| crystal | symmetry | system | method | remark | result |
|---|---|---|---|---|---|
| amorphous In-Zn oxide (In:Zn = 1:2) | - | O atom (neighbours Zn at 2.00 Å (which has 4 O), Zn at 2.06 Å (5 O), In at 2.13 Å (5 O), In at 2.19 Å (6 O); H at 2.25 Å; 2.24 Å from the defect) at interstitial H (charge 0; as H on metal; nearest metals Zn at 1.8 Å, Zn at 1.8 Å, Zn at 1.9 Å, Zn at 2.8 Å and In at 3.2 Å) | r2SCAN meta-GGA | a learned potential made the glass; this form is never the stable one in HSE06 | s-projected atomic spin population (PAW sphere) 0.005 electrons; α minus β p-electron population in the atom's PAW sphere 0.090 electrons |
| an extra Rh atom in hydrogenated amorphous silicon nitride (SiN:H) with 20% H | - | charge +1, mean over cells | DD-PBE0 on r²SCAN geometries | not checked against measurements; the glass is a bond-switching model; a lower path may be missing; a saddle is unconfirmed | effective migration barrier over 10 Å, measured from the lowest site 3.07 eV |
| underdense amorphous InGaZnO4 of density 5.53 g/cm³ | - | Zn atom (bonded to 4 O; 2.99 Å from the defect) at an O vacancy holding one H (charge +1; as H on metal; the missing O was bonded to 2 In and 1 Zn; nearest metals In at 1.9 Å, In at 2.0 Å, In at 3.2 Å, Zn at 3.4 Å and In at 3.4 Å) | r2SCAN meta-GGA | not checked against measurements; a learned potential made the glass; includes a lasting rearrangement of the glass; without the cell's charged background, about 0.2 eV higher per unit of positive charge; with the core hole its sign may differ | Zn 1s binding energy shift without final-state effects, relative to the Zn average in the defect-free film -0.19 eV; initial-state contribution to the Zn 1s binding energy shift, referenced to the same atom with no defect present -0.33 eV |
| bare Mo(110) | - | ordered monolayer of the thiol C12H10S (R-SH → RS* + ½ H2, R = biphenyl-4-yl), 3.58 molecules per nm², 1 per cell | BEEF-vdW on rev-vdW-DF2 geometries | not checked against measurements | ΔE_rxn per molecule (vs uncoated surface + gas, negative if favourable) -2.62 eV; work function of the bare surface 4.79 eV |
| Ru interstitial in a-HfAl2O5 | - | in charge state +2, mean value across supercells | r²SCAN+rVV10 on r²SCAN geometries | not checked against measurements; a learned potential made the glass; an electronic state is unsure | effective migration barrier over 10 Å, measured from the lowest site 3.50 eV |
| Sn_Ta defect 1.2 Å beneath the Si-terminated (10-12) surface of TaSi2 | - | Sn displaced from the lattice site after relaxation | BEEF-vdW on rescaled rev-vdW-DF2 geometries | the same calculation in rev-vdW-DF2 missed its lab check on pure metals; reference state: metastable, as a structure with a displaced host atom lies lower | energy of the impurity at this site relative to the same kind of site 4.2 Å deep (negative means more stable here) -3.35 eV |
| hydrogen interstitial (H_i) in amorphous In-Ga oxide with In:Ga = 1:5 | - | - | HSE06 (relaxed in HSE06) | a learned potential made the glass; not checked against measurements; the RPA puts such levels lower in energy | standard deviation of ε(+1/-1) across sites (hydride only for q = -1) 0.19 eV |
| amorphous ternary oxide containing indium and zinc in a mole ratio of 1 to 1 | - | O atom (bonded to 3 In and 1 Zn; 3.72 Å from the defect) at interstitial H (charge +1; as a hydroxyl; nearest metals Zn at 2.5 Å, In at 2.6 Å, In at 2.6 Å, Zn at 2.6 Å and Zn at 2.9 Å) | r2SCAN meta-GGA | such values missed their lab check; a learned potential made the glass; includes a lasting rearrangement of the glass | oxygen-17 quadrupolar coupling C_Q 2.18 MHz; quadrupolar asymmetry parameter η_Q 0.87 |
| otherwise hydrogen-terminated Si(110) surface | - | gain peak (mostly the symmetric B-H stretch of BH2 bonded to Si) in the infrared difference spectrum (after less before, reacting groups only, field normal to the surface, 20 cm-1 line width) of the step BH3(g) → BH2* + H* (at two bonded surface atoms (bare Si and bare Si)), cell area 1.3 nm² | r²SCAN+rVV10 | not checked against measurements; this method's intensities are noisy on Si and Ge, and weak ones by twofold or more; the product may have lower forms | infrared intensity per cell of a single line as high as the gain peak 35 km/mol |
| the gas-phase reaction TaF4(NiPr2) → TaHF4 + iPrN=CMe2 | - | - | transition-state theory on PBE0-D3(BJ) | not checked against measurements; the saddle lies below the separated products | base-10 logarithm of the high-pressure limiting rate constant (in s⁻¹) at 200 °C -6.8; base-10 logarithm of the high-pressure limiting rate constant (in s⁻¹) at 300 °C -3.3; base-10 logarithm of the high-pressure limiting rate constant (in s⁻¹) at 400 °C -0.8 |
| gaseous Ta(NEt)I3 | - | - | PBE0-D3(BJ) | - | dipole moment μ 2.00 D; orbital energy of the HOMO -7.43 eV; theoretical energy difference between the LUMO and the HOMO 4.87 eV; ZPE 191.6 kJ/mol; standard molar entropy at 298 K 482 J/(mol K); harmonic wavenumber of the most intense infrared absorption 1378 cm⁻¹ |
| SrTiO3 with the perovskite structure | - | -0.5% biaxial strain in the (110) film plane, Cm symmetry, axes of the pseudocubic cell with a ≤ b | PBEsol on r²SCAN+rVV10 geometries | this method missed its lab check; its symmetry isn't settled | optical dielectric constant ε_opt (E ∥ a) 6.30; high-frequency dielectric constant along b 6.30; high-frequency relative permittivity parallel to the c axis 6.31 |
| magnesium–tin neutral-atom pair in isolation | - | different orbitals for different spins, lowest state found | scalar-relativistic r²SCAN | spin-contaminated, so the true ground state's may differ | N↑ − N↓ at 0.8 Å separation 0.00 |
| self-trapped-hole peroxide state (q = +2) in a-In-Ga-Zn-O with In:Ga:Zn = 4:1:1 | - | on atoms up to a few Å from a valence-band-edge O atom initially bound to In (2.05 Å), In (2.11 Å) and In (2.15 Å) | HSE06 (relaxed in HSE06) | a learned potential made the glass; not checked against measurements, and a related check on crystals missed; one site in one model | defect correlation energy U_eff -0.17 eV |
| hydroxyl-terminated α-Al2O3(0001) (15.3 μ-OH/nm²) | - | band of the O-H stretch of OH bonded to two Al (the higher in wavenumber of 2 such; 2 modes per cell) at the reacting site before the step O-H* + Hf(MeCp)2Me(OMe) → O-Hf(MeCp)2(OMe)* + CH4, cell area 1.4 nm² | r²SCAN+rVV10 | - | mean bond distance of the stretching bonds 0.957 angstrom; bond-projected interatomic force constant in Cartesian coordinates 51.1 eV/Å² |
| (100) crystal plane of beta-phase ZrF4, as a surface | - | reaction Zr(py)* + 4 F* → Zr vacancy + ZrF4(py)(g) (py = pyridine) at a top Zr atom (originally bonded to 6 F), 1.54 nm² surface cell | ωB97M-V//r²SCAN+rVV10 | not checked against measurements | E_des of the etch product 4.16 eV |
| cubic AuLi2Sn | F-43m | r2SCAN-relaxed structure | LAK | - | v_F (Fermi-surface average) 11.7 ×10⁵ m/s |
| process e⁻ + ZrCl(OH)2 → ZrCl(OH)⁻ + OH (DEA, gas phase) | - | - | CCSD(T)//ωB97X-D3(BJ) | not checked against measurements | thermochemical threshold E_th(0 K) 4.62 eV |
| low-cristobalite SiO2(101) carrying 4.9 single silanol (≡Si–OH) sites per nm² | - | etch step (*O)3SiH + HF(g) → (*O)2SiHF + *OH (HF breaking the Si-O back bond), 1.63 nm² surface cell | HSE06-D3(BJ)//r²SCAN+rVV10 with a CCSD(T) cluster correction | r2SCAN+rVV10 missed its lab check on barriers | activation energy E_a with respect to the adsorbed reactant state 1.65 eV; transition state energy E_TS referenced to the free reactants 1.02 eV; back-reaction barrier 0.93 eV |
| an isolated pair of neutral Al and Ba atoms | - | lowest electronic state found, relative to the separate atoms | scalar-relativistic MP2 | not checked against measurements; less sure, as one determinant describes the pair poorly | interaction energy at a separation of 0.45 Å 1784.0 eV |
| substitutional defect N_Se in an unsupported 1T-SnSe2 sheet one monolayer thick | - | - | rev-vdW-DF2 | - | q at E_F = E_VBM + E_g/2 1 e |
| atomic H adsorbed on Ir(111) precovered with 6.8 Cl per nm² | - | 1.03 nm² cell | optB88-vdW//rev-vdW-DF2 | the same calculation in rev-vdW-DF2 missed its lab check on clean surfaces | E_form (ref. H2(g)) -0.44 eV; adsorption energy penalty vs. the clean surface (positive = weaker binding) 0.03 eV |
| amorphous InGaZnO_x (In/Ga/Zn molar ratio 1/3/6) | - | O atom (bonded to 3 Zn; 2.76 Å from the defect) at an O vacancy holding two H (charge +2; as one H on metal and a hydroxyl; the missing O was bonded to 1 In, 1 Ga and 1 Zn; nearest metals Ga at 2.1 Å, Zn at 2.5 Å, In at 2.7 Å, Zn at 3.3 Å and Ga at 3.5 Å) | r2SCAN meta-GGA | such values missed their lab check; a learned potential made the glass | oxygen-17 quadrupolar coupling C_Q 4.48 MHz; quadrupolar asymmetry parameter η_Q 0.60 |
| heavily gallium-doped Si3Ge (P-4m2) with 4.17% silicon-site substitution (1.5×10²¹ cm⁻³) | - | ordered alloy, periodic array of neutral dopants, site beside 2 Si and 2 Ge, at the undoped r2SCAN lattice, site symmetry mm2, no spin-orbit coupling | r2SCAN meta-GGA | the same calculation in HSE06 missed its lab check; another form is close in energy, and other methods may prefer it | hole optical effective mass along c from the rigid bands of the pristine host at equal carrier density 0.374 m₀; optical mass m*_opt normal to c (undoped host, rigid bands, same hole concentration) 0.373 m₀ |